{"formula": "homogeneous gas-phase protolytic reaction between Ta(CH3)3Cl2 and HI producing Ta(CH3)2Cl2I and CH4", "xc": "PW6B95-D3(BJ)//ωB97X-D3(BJ)", "remark": "the same calculation in ωB97M-V missed its lab check on transition metals' reaction enthalpies", "enthalpy change from reactants to products at 298 K [kJ mol⁻¹]": -146.6}
{"formula": "gas-phase ligand-exchange reaction RhHF5 + AlH3 → RhH2F4 + AlH2F", "xc": "r²SCAN-D4//ωB97X-D3(BJ)", "remark": "not checked against measurements; a species has a lower, rearranged form; a species is a high-lying quartet, not what would really form", "enthalpy change from reactants to products at 298 K [kJ mol⁻¹]": -188.3}
{"formula": "gas-phase protolysis SiH3N(CH3)2 + CH3C(O)OH → SiH2(N(CH3)2)(OC(CH3)(O)) + H2", "xc": "PBE0-D3(BJ)//ωB97X-D3(BJ)", "enthalpy change from reactants to products at 298 K [kJ mol⁻¹]": -92.0}
{"formula": "gas-phase reaction of the precursor Rh(C2H4)(acac) with the co-reactant H2S, giving RhH(C2H4)(acac)(SH) by oxidative addition", "case": "acac: acetylacetonate", "xc": "PW6B95-D3(BJ)//ωB97X-D3(BJ)", "remark": "the same calculation in ωB97M-V missed its lab check on transition metals' reaction enthalpies", "enthalpy change from reactants to products at 298 K [kJ mol⁻¹]": -99.0}
{"formula": "gas-phase ligand-exchange reaction NbH2F3 + BH3 → NbH3F2 + BH2F", "xc": "r²SCAN-D4//ωB97X-D3(BJ)", "remark": "not checked against measurements", "enthalpy change from reactants to products at 298 K [kJ mol⁻¹]": -7.5}
{"formula": "the gas-phase abstraction ZrF4 + GeH3 → ZrF3 + GeH3F", "xc": "CCSD(T)//ωB97X-D3(BJ)", "remark": "the same calculation in ωB97M-V missed its lab check on transition metals' reaction enthalpies", "enthalpy change from reactants to products at 298 K [kJ mol⁻¹]": 123.5}
{"formula": "gas-phase addition reaction Rh[MeC(NMe)2](CO)2 + GeH4 → RhH[MeC(NMe)2](GeH3)(CO)2", "case": "Me-amd: N,N'-dimethylacetamidinate", "xc": "ωB97M-V//ωB97X-D3(BJ)", "remark": "this method missed its lab check on transition metals' reaction enthalpies", "enthalpy change from reactants to products at 298 K [kJ mol⁻¹]": -17.3, "molar Gibbs energy change on reaction at 100 °C and a pressure of 1 bar [kJ mol⁻¹]": 34.9, "molar Gibbs energy change on reaction at 200 °C and a pressure of 1 bar [kJ mol⁻¹]": 49.6, "molar Gibbs energy change on reaction at 300 °C and a pressure of 1 bar [kJ mol⁻¹]": 64.2, "molar Gibbs energy change on reaction at 400 °C and a pressure of 1 bar [kJ mol⁻¹]": 78.7}
{"formula": "gas-phase oxidative addition of HBr to Rh(acac) to give RhH(acac)Br", "case": "acac: acetylacetonate", "xc": "PW6B95-D3(BJ)//ωB97X-D3(BJ)", "remark": "the same calculation in ωB97M-V missed its lab check on transition metals' reaction enthalpies; a ground state's spin is unsure", "enthalpy change from reactants to products at 298 K [kJ mol⁻¹]": -174.9}
{"formula": "gas-phase ligand-exchange reaction BBr3 + TiCl4 → BBr2Cl + TiBrCl3", "xc": "PW6B95-D3(BJ)//ωB97X-D3(BJ)", "remark": "not checked against measurements", "enthalpy change from reactants to products at 298 K [kJ mol⁻¹]": -12.4}
{"formula": "the gas-phase ligand exchange HfH2F2 + AlH3 → HfH3F + AlH2F", "xc": "ωB97M-V//ωB97X-D3(BJ)", "remark": "not checked against measurements", "enthalpy change from reactants to products at 298 K [kJ mol⁻¹]": 53.8, "molar Gibbs energy change on reaction at 100 °C and a pressure of 1 bar [kJ mol⁻¹]": 51.0, "molar Gibbs energy change on reaction at 200 °C and a pressure of 1 bar [kJ mol⁻¹]": 50.2, "molar Gibbs energy change on reaction at 300 °C and a pressure of 1 bar [kJ mol⁻¹]": 49.4, "molar Gibbs energy change on reaction at 400 °C and a pressure of 1 bar [kJ mol⁻¹]": 48.7}
{"formula": "gas-phase oxidative addition Ru(cod)(CO)2 + HCl → RuH(cod)Cl(CO)2", "case": "cod: 1,5-cyclooctadiene", "xc": "ωB97M-V//ωB97X-D3(BJ)", "remark": "this method missed its lab check on transition metals' reaction enthalpies", "enthalpy change from reactants to products at 298 K [kJ mol⁻¹]": -153.5, "molar Gibbs energy change on reaction at 100 °C and a pressure of 1 bar [kJ mol⁻¹]": -95.9, "molar Gibbs energy change on reaction at 200 °C and a pressure of 1 bar [kJ mol⁻¹]": -80.3, "molar Gibbs energy change on reaction at 300 °C and a pressure of 1 bar [kJ mol⁻¹]": -64.7, "molar Gibbs energy change on reaction at 400 °C and a pressure of 1 bar [kJ mol⁻¹]": -49.2}
{"formula": "gas-phase addition reaction Ir[MeC(NMe)2](CO) + SiH2Cl2 → IrH[MeC(NMe)2](SiHCl2)(CO)", "case": "Me-amd: N,N'-dimethylacetamidinate", "xc": "ωB97M-V//ωB97X-D3(BJ)", "remark": "this method missed its lab check on transition metals' reaction enthalpies", "enthalpy change from reactants to products at 298 K [kJ mol⁻¹]": -268.3, "molar Gibbs energy change on reaction at 100 °C and a pressure of 1 bar [kJ mol⁻¹]": -198.1, "molar Gibbs energy change on reaction at 200 °C and a pressure of 1 bar [kJ mol⁻¹]": -178.6, "molar Gibbs energy change on reaction at 300 °C and a pressure of 1 bar [kJ mol⁻¹]": -159.3, "molar Gibbs energy change on reaction at 400 °C and a pressure of 1 bar [kJ mol⁻¹]": -140.0}